Task: estimate the SevenNet-l3i5 (machine-learned potential) result for Cd7ZnS7Se (space group R3m) (remark: without LO-TO splitting).
Answer: highest optical phonon frequency at Γ 290 cm-1

Task: estimate the PET-MAD-S 1.6 (machine-learned potential) result for MgPb3Se2Te2 (space group R3m).
Answer: volume 30.0 Å^3/atom

Q: What does HSE06 hybrid DFT give for TaNbSi2P2 (space group Pm) (on the lattice of TaNbAs2P2)?
A: The calculated band gap E_g is 0.00 eV.

Q: What does DFT (PBEsol) give for Cs₂ThI₆ (space group Fm-3m)?
A: The formation energy is -1.62 eV per atom.